Calculations on CaNiN in P42/mmc with r2SCAN+rVV10 yield a heat of formation of -0.79 eV per atom.